First-principles data

beta-Ga2O3 (space group C2/m), N on O's site next to a vacancy of O, charge -1, on the O site with 3 Ga at 1.84 to 1.94 Å and the O site with 4 Ga at 1.87 to 2.07 Å, atom: O with 4 Ga at 1.85 to 2.14 Å, 2.7 Å from the defect by r2SCAN ΔSCF (remark: such values missed their lab check) → O 1s binding energy shift with respect to the corresponding site in the pristine bulk -0.63 eV, O 1s core-level binding energy shift relative to the average over O sites in the perfect crystal -0.53 eV, initial-state term of ΔE_B(O 1s) (defective minus perfect crystal, same site) -0.60 eV, core-hole screening component of the oxygen 1s XPS chemical shift vs. the same crystallographic site in the defect-free crystal -0.03 eV
amorphous InGaZnO4 of low density (5.24 g/cm³), O atom (neighbours Ga at 1.87 Å (which has 4 O), In at 2.03 Å (5 O), In at 2.19 Å (5 O); 2.39 Å from the defect) at an O vacancy (charge +2; the missing O was bonded to 1 In and 2 Zn; nearest metals Zn at 2.2 Å, In at 2.4 Å, Zn at 3.0 Å, Ga at 3.1 Å and Ga at 3.2 Å) by LAK ΔSCF on r2SCAN geometries (remark: not checked against measurements; a learned potential made the glass; without the cell's charged background, about 0.2 eV higher per unit of positive charge) → O 1s BE shift vs. mean O BE of the defect-free film 0.79 eV
hydroxylated α-Al2O3(0001) surface with 15.3 bridging OH groups per nm², O atom (in CH3O3S; bonded to S, and to Al of the surface; accepting an H bond from O) of the adsorbed product of the step OH* + MeSO3H → O3SMe* + H2O, coverage 0.73 per nm² by PBEsol ΔSCF on r2SCAN+rVV10 geometries (remark: not checked against measurements; the product may have lower forms) → O 1s XPS chemical shift from O bound to S in gas-phase methanesulfonic acid (MSA) -1.90 eV
bare (110) face of RuAl, O atom (bonded to C and Si, and to Al of the surface; one of 2 alike) of intact adsorbed Si(OEt)4, coverage 1.00 per nm² by r2SCAN ΔSCF on r2SCAN+rVV10 geometries (remark: not checked against measurements; at best metastable, as a reacted form is lower) → core-level O 1s binding-energy shift (relative to O bonded to C and Si in gaseous Si(OEt)4, after adding the adsorbate-free surface's work function) -1.32 eV, initial-state part of the O 1s shift (relative to O bonded to C and Si in gaseous Si(OEt)4, after adding the adsorbate-free surface's work function) 1.42 eV, final-state (screening) part of the O 1s shift (relative to O bonded to C and Si in gaseous Si(OEt)4, after adding the adsorbate-free surface's work function) -2.74 eV
SiO2 on Si(001) under 1.5% biaxial tension, O atom (bonded to 2 Si at 1.63 to 1.65 Å with an angle of 132°; 3.4 Å from the defect's centre; 1.7 Å into the amorphous SiO2 from the interface) at an O vacancy (charge 0; 0.3 Å into the Si from the interface) in a stack by r2SCAN ΔSCF on HSE06 geometries (remark: atoms' shifts narrowly missed their lab check; one small model of the interface) → change in the same atom's O 1s binding energy on introducing the defect 0.03 eV
(101)-oriented α-cristobalite SiO2 with surface concentrations of 2.4 × 10¹⁴ OSi(CH3)3/cm² and 2.4 × 10¹⁴ OH/cm², O atom (in CO2; bonded to C, and to Si of the surface; accepting an H bond from O) of reacted CO2 (turned into C2H3O2 (with CH3 from the slab, on Si)), coverage 0.61 per nm² by r2SCAN ΔSCF on r2SCAN+rVV10 geometries (remark: not checked against measurements; one of several forms of this termination; other products may be lower) → O 1s binding energy shift relative to O bonded to C in gas-phase CO2 -3.41 eV, O 1s binding-energy shift excluding final-state relaxation, relative to O bound to C in gaseous CO2 -1.24 eV, O 1s final-state shift (screening part only) vs. C-bonded O in CO2(g) -2.17 eV
rutile SnO2 (space group P42/mnm), vacancy of Sn, charge -4, atom: O with 2 Sn at 1.92 to 1.95 Å, 2.2 Å from the defect by r2SCAN ΔSCF (remark: such values missed their lab check) → ΔBE(O 1s) vs. defect-free bulk -2.94 eV, initial-state component of the oxygen 1s XPS chemical shift, referenced to the defect-free host -3.01 eV, final-state term of the O 1s CLS (referenced to the defect-free bulk) 0.07 eV
amorphous In-Zn oxide (In:Zn = 1:1), O atom (neighbours Zn at 2.01 Å (which has 4 O), In at 2.07 Å (4 O), In at 2.20 Å (6 O); 2.69 Å from the defect) at an O vacancy (charge +2; the missing O was bonded to 2 In and 2 Zn; nearest metals Zn at 2.1 Å, In at 2.3 Å, In at 2.5 Å, Zn at 3.0 Å and Zn at 3.1 Å) by HSE06 ΔSCF on r2SCAN geometries (remark: not checked against measurements; a learned potential made the glass; without the cell's charged background, about 0.2 eV higher per unit of positive charge) → O 1s BE shift vs. mean O BE of the defect-free film 0.25 eV
amorphous indium gallium oxide with an atomic In:Ga ratio of 3:1, O atom (of a hydroxyl; neighbours In at 2.18 Å (which has 6 O), In at 2.21 Å (5 O), In at 2.24 Å (6 O); H at 0.988 Å; 0.99 Å from the defect) at interstitial H (charge +1; as a hydroxyl; nearest metals In at 2.5 Å, In at 2.6 Å, In at 2.8 Å, In at 2.9 Å and In at 2.9 Å) by LAK ΔSCF on r2SCAN geometries (remark: a learned potential made the glass; without the cell's charged background, about 0.2 eV higher per unit of positive charge) → O 1s BE shift vs. mean O BE of the defect-free film 1.88 eV
tetragonal TiSrO3 (space group I4/mcm), Hf on the Ti site, charge 0, atom: O with 1 Ti at 1.93 Å, 1 Hf at 2.03 Å and 4 Sr at 2.65 to 2.95 Å, 2.0 Å from the defect by HSE06 ΔSCF on r2SCAN geometries (remark: such values missed their lab check) → O 1s binding energy shift with respect to the corresponding site in the pristine bulk 0.13 eV, O 1s core-level binding energy shift relative to the average over O sites in the perfect crystal 0.14 eV
amorphous oxide with a metal composition of In:Ga:Zn = 2:2:1, O atom (of a hydroxyl; neighbours Ga at 1.88 Å (which has 4 O), Ga at 1.96 Å (4 O); H at 0.991 Å; 0.99 Å from the defect) at interstitial H (charge +1; as a hydroxyl; nearest metals Ga at 2.4 Å, Ga at 2.4 Å, In at 2.9 Å, In at 3.1 Å and Ga at 3.1 Å) by HSE06 ΔSCF on r2SCAN geometries (remark: a learned potential made the glass; without the cell's charged background, about 0.2 eV higher per unit of positive charge) → O 1s BE shift vs. mean O BE of the defect-free film 1.70 eV
clean W(110), O atom (bonded to C, and to 2 W of the surface; one of 2 alike) of intact adsorbed Mo(CO)6, coverage 0.88 per nm² by r2SCAN ΔSCF on r2SCAN+rVV10 geometries (remark: not checked against measurements; at best metastable, as a reacted form is lower) → O 1s binding energy plus the adsorbate-free surface's work function, minus the 1s binding energy of O bonded to C in gaseous hexacarbonylmolybdenum -3.51 eV, initial-state part of the O 1s shift (relative to O bonded to C in gaseous hexacarbonylmolybdenum, after adding the adsorbate-free surface's work function) -0.53 eV, final-state (screening) part of the O 1s shift (relative to O bonded to C in gaseous hexacarbonylmolybdenum, after adding the adsorbate-free surface's work function) -2.98 eV
amorphous oxide with a metal composition of In:Ga:Zn = 1:3:6, O atom (of a hydroxyl; neighbours Zn at 1.98 Å (which has 4 O), In at 2.13 Å (5 O); H at 0.970 Å; 0.97 Å from the defect) at an O vacancy holding two H (charge +2; as one H on metal and a hydroxyl; the missing O was bonded to 1 Ga and 3 Zn; nearest metals Ga at 1.8 Å, Zn at 2.1 Å, Zn at 2.3 Å, Zn at 2.8 Å and Zn at 3.3 Å) by HSE06 ΔSCF on r2SCAN geometries (remark: a learned potential made the glass; the structure isn't a minimum in HSE06; without the cell's charged background, about 0.2 eV higher per unit of positive charge) → O 1s BE shift vs. mean O BE of the defect-free film 1.18 eV
monoclinic HfO2 (space group P21/c), S on O's site next to interstitial H, charge -1, on the O site with 3 Hf at 2.04 to 2.14 Å, atom: O with 3 Hf at 2.01 to 2.32 Å, 2.7 Å from the defect by HSE06 ΔSCF on r2SCAN geometries (remark: such values missed their lab check) → O 1s binding energy shift with respect to the corresponding site in the pristine bulk -0.64 eV, O 1s core-level binding energy shift relative to the average over O sites in the perfect crystal -0.90 eV
amorphous indium zinc oxide with an atomic In:Zn ratio of 1:2, O atom (neighbours Zn at 2.04 Å (which has 4 O), In at 2.06 Å (4 O), In at 2.13 Å (4 O); 1.87 Å from the defect) at an O vacancy (charge +2; the missing O was bonded to 4 In; nearest metals In at 2.1 Å, In at 2.2 Å, In at 2.4 Å, In at 2.8 Å and Zn at 3.0 Å) by HSE06 ΔSCF on r2SCAN geometries (remark: not checked against measurements; a learned potential made the glass; includes a lasting rearrangement of the glass; without the cell's charged background, about 0.2 eV higher per unit of positive charge) → O 1s BE shift vs. mean O BE of the defect-free film 0.50 eV
a-Al2O3/a-In3GaZn2O8 stack, O atom (bonded to 3 Al at 1.79 to 1.82 Å; 5.3 Å into the amorphous Al2O3 from the interface) in a stack by r2SCAN ΔSCF on HSE06 geometries (remark: atoms' shifts narrowly missed their lab check; one small model of the interface; includes this model's interface dipole) → ΔBE(O 1s) vs. the amorphous In3GaZn2O8 interior mean 1.02 eV
amorphous HfO2 on amorphous SiO2, O atom (bonded to 3 Hf at 2.05 to 2.08 Å; 4.7 Å into the amorphous HfO2 from the interface) in a stack by PBEsol ΔSCF on HSE06 geometries (remark: atoms' shifts narrowly missed their lab check; one small model of the interface) → ΔBE(O 1s) vs. the amorphous HfO2 interior mean -0.40 eV, initial-state O 1s core-level shift with respect to the average line position inside the a-HfO2 -0.40 eV, screening contribution to the O 1s binding energy shift relative to the average in the amorphous HfO2 interior 0.00 eV
amorphous oxide with a metal composition of In:Ga:Zn = 1:2:1, O atom (of a hydroxyl; neighbours Ga at 2.05 Å (which has 5 O), Ga at 2.20 Å (4 O), In at 2.40 Å (7 O); H at 0.984 Å; 0.98 Å from the defect) at interstitial H (charge -1; as a hydroxyl; nearest metals Ga at 2.5 Å, Ga at 2.6 Å, Ga at 2.6 Å, Ga at 2.6 Å and In at 2.6 Å) by r2SCAN ΔSCF (remark: a learned potential made the glass; metals trap two of the electrons, and in HSE06 such forms are almost never as stable as charge +1; without the cell's charged background, about 0.2 eV higher per unit of positive charge) → O 1s BE shift vs. mean O BE of the defect-free film 0.23 eV